First-principles data

* Al9B2CrO18 in P1: r²SCAN+U K0 173 GPa
* TaZr5 in Cm: DFT-r2SCAN K0 101 GPa
* HfZr3N in Pm-3m: DFT-r2SCAN K0 142 GPa
* La2InBi in Cmcm: r²SCAN+rVV10 K0 50 GPa
* AgF5Pt in C2/c: DFT-r2SCAN K0 38 GPa
* Ga3TaZn3 in R-3m: DFT-r2SCAN K0 110 GPa
* Ba2O8Zr3 in C2/m: DFT-r2SCAN K0 108 GPa
* As2O8Zn3 in C2/c: DFT-r2SCAN K0 24 GPa
* Ba2CuO6W in I4/mmm: DFT-r2SCAN K0 129 GPa
* Al8Au4LaSi in P4mm: DFT-r2SCAN K0 112 GPa
* AlCuScY in F-43m: DFT-r2SCAN K0 77 GPa
* VSbO4 in P21/c: DFT-r2SCAN K0 218 GPa